Simulation summary

1. In<sub>2</sub>GaAlO<sub>6</sub> (space group #146), +1.5% uniaxial strain along [11-20]: MACE-MPA-0+D3(BJ) (machine-learned potential) energy relative to the unstrained cell 1.849 meV/atom, uniaxial stress, positive in tension 3.688 GPa
2. T′-La-438, +1% biaxial strain in the (100) plane: MACE-MPA-0 (machine-learned potential) energy relative to the unstrained cell 0.922 meV/atom, mean in-plane stress, positive in tension 0.884 GPa
3. TlCu<sub>2</sub>TaS<sub>4</sub> (space group #40), +2.4% biaxial strain in the (001) plane, other dimensions held: PBEsol energy relative to the unstrained cell 2.085 meV/atom, mean in-plane stress, positive in tension 0.680 GPa
4. BaSrTi2O6 (space group Amm2), -1.5% uniaxial strain along [010]: PBE energy relative to the unstrained cell 1.397 meV/atom, uniaxial stress, positive in tension -2.273 GPa
5. Zn2SeTe (space group R3m), +2% uniaxial strain along [0001]: SevenNet-0 (machine-learned potential) energy relative to the unstrained cell 2.089 meV/atom, uniaxial stress, positive in tension 1.269 GPa
6. GaN (gallium mononitride), +0.75% biaxial strain in the (0001) plane: PBE energy relative to the unstrained cell 1.478 meV/atom, mean in-plane stress, positive in tension 2.569 GPa
7. InGa5P6 (space group Cm), +1.5% biaxial strain in the (001) plane: GFN1-xTB (tight binding) energy relative to the unstrained cell 3.445 meV/atom, mean in-plane stress, positive in tension 1.591 GPa
8. AgCu<sub>5</sub>Sn<sub>2</sub> (space group #6), +2.4% uniaxial strain along [001], other dimensions held: SevenNet-0 (machine-learned potential) energy relative to the unstrained cell 3.190 meV/atom, uniaxial stress, positive in tension 2.668 GPa
9. Zn<sub>2</sub>HfSnO<sub>6</sub> (space group #146), +1.2% biaxial strain in the (11-20) plane: PBEsol energy relative to the unstrained cell 2.714 meV/atom, mean in-plane stress, positive in tension 3.322 GPa
10. Ge<sub>5</sub>C<sub>3</sub> (space group #8), -1.5% biaxial strain in the (001) plane: PBEsol (remark: doubtful) energy relative to the unstrained cell 4.209 meV/atom
11. chalcopyrite AgGaSe2 (space group I-42d), -0.8% uniaxial strain along [100]: PBEsol energy relative to the unstrained cell 0.195 meV/atom, uniaxial stress, positive in tension -0.266 GPa
12. ZnSiO<sub>3</sub> (zinc metasilicate) (space group #8), -2% uniaxial strain along [001]: PBEsol energy relative to the unstrained cell 1.002 meV/atom, uniaxial stress, positive in tension -1.393 GPa
13. Ga6Al2NP7 (space group Pm), -0.8% biaxial strain in the (100) plane: GFN1-xTB (tight binding) energy relative to the unstrained cell 1.207 meV/atom, mean in-plane stress, positive in tension -1.161 GPa
14. La<sub>2</sub>Pt<sub>3</sub>Pd<sub>3</sub> (space group #115), +1% biaxial strain in the (100) plane: LDA energy relative to the unstrained cell 2.075 meV/atom, mean in-plane stress, positive in tension 1.803 GPa
15. NaLi<sub>7</sub>O<sub>4</sub> (space group #8), -0.5% biaxial strain in the (010) plane: PBE energy relative to the unstrained cell 0.185 meV/atom, mean in-plane stress, positive in tension -0.664 GPa
16. ZrTiO4 (space group Cmmm), -1% biaxial strain in the (001) plane: PET-OMAD-S+D3(BJ) (machine-learned potential) energy relative to the unstrained cell 2.641 meV/atom, mean in-plane stress, positive in tension -3.756 GPa
17. SrC<sub>2</sub>N<sub>2</sub>S<sub>2</sub> (space group #15), -3% biaxial strain in the (001) plane, other dimensions held: PET-OMAD-S (machine-learned potential) energy relative to the unstrained cell 8.174 meV/atom, mean in-plane stress, positive in tension -2.462 GPa
18. Ge<sub>3</sub>Si (space group #187), -3% uniaxial strain along [0001]: PBEsol energy relative to the unstrained cell 10.18 meV/atom, uniaxial stress, positive in tension -4.784 GPa
19. Ti<sub>3</sub>TaCo<sub>12</sub> (space group #166), +2.4% biaxial strain in the (0001) plane: EAM (force field) energy relative to the unstrained cell 13.42 meV/atom, mean in-plane stress, positive in tension 6.778 GPa
20. Nb<sub>3</sub>WO<sub>8</sub> (space group #12), +1.5% uniaxial strain along [010]: PBE energy relative to the unstrained cell 2.550 meV/atom, uniaxial stress, positive in tension 3.794 GPa
21. HfPtS<sub>4</sub> (space group #10), +0.8% biaxial strain in the (100) plane: PET-OMat-S+D3(BJ) (machine-learned potential) energy relative to the unstrained cell 1.264 meV/atom, mean in-plane stress, positive in tension 1.187 GPa
22. Mn<sub>6</sub>SnGeC<sub>2</sub> (space group #123), +1% uniaxial strain along [001]: SevenNet-0 (machine-learned potential) energy relative to the unstrained cell 0.724 meV/atom, uniaxial stress, positive in tension 2.027 GPa
23. wurtzite cadmium(II) selenide (space group #186), -1% uniaxial strain along [0001]: bond-order (force field) energy relative to the unstrained cell 0.487 meV/atom, uniaxial stress, positive in tension -0.593 GPa
24. pyrite-type MgTe2 (space group Pa-3), +1.5% biaxial strain in the (111) plane: MACE-MPA-0 (machine-learned potential) energy relative to the unstrained cell 2.913 meV/atom, mean in-plane stress, positive in tension 1.007 GPa
25. InGaZnO4 (space group R3m), +1.6% uniaxial strain along [11-20]: PBE energy relative to the unstrained cell 1.328 meV/atom, uniaxial stress, positive in tension 2.272 GPa
26. Nb<sub>6</sub>CN<sub>2</sub> (space group #164), -3% biaxial strain in the (0001) plane: PBEsol energy relative to the unstrained cell 34.99 meV/atom, mean in-plane stress, positive in tension -13.58 GPa
27. cristobalite-type germanium(IV) oxide (space group #92), +1.6% biaxial strain in the (110) plane: MACE-MPA-0 (machine-learned potential) energy relative to the unstrained cell 1.040 meV/atom, mean in-plane stress, positive in tension 0.654 GPa
28. TiB (space group Pnma), +2% biaxial strain in the (001) plane, other dimensions held: PET-MAD-S 1.6 (machine-learned potential) energy relative to the unstrained cell 11.42 meV/atom, mean in-plane stress, positive in tension 8.294 GPa
29. In<sub>3</sub>Ga<sub>2</sub>P<sub>2</sub>As<sub>3</sub> (space group #160), +1% biaxial strain in the (0001) plane: PBEsol energy relative to the unstrained cell 2.068 meV/atom, mean in-plane stress, positive in tension 1.293 GPa
30. SnGe<sub>3</sub> (space group #156), +1.5% shear strain between [1-100] and [11-20]: r2SCAN+rVV10 energy relative to the unstrained cell 0.685 meV/atom, shear stress 0.605 GPa
31. AlIn<sub>5</sub>As<sub>6</sub> (space group #8), +2% uniaxial strain along [010], other dimensions held: PET-OMAD-S (machine-learned potential) energy relative to the unstrained cell 3.160 meV/atom, uniaxial stress, positive in tension 1.829 GPa
32. SnGe<sub>4</sub>Si (space group #44), -1% biaxial strain in the (001) plane: PBE (remark: doubtful) energy relative to the unstrained cell 1.636 meV/atom